At the r2SCAN+rVV10 level, perovskite SrTiO₃:Ba (4 Ba_Sr per 8 f.u.) (one quasi-random cell, (111) film clamped to the lattice of SrRuO3, space group Cc) (remark: not checked against measurements; for one orientation of the dopants) shows a strain energy relative to the unstrained cell of 12.8 meV per formula unit, an average biaxial stress (+ tensile, − compressive) of -3.6 GPa and a biaxial strain ε (ε > 0 for tension) of -1.03 %.
At the PBEsol level, perovskite-structured NaTaO₃ (pseudomorphic (001) layer, biaxial strain ε∥ = +2%, sp. gr. Cm) (remark: not checked against measurements) shows a strain energy relative to the unstrained cell of 41.0 meV per formula unit and an average biaxial stress (+ tensile, − compressive) of 5.3 GPa.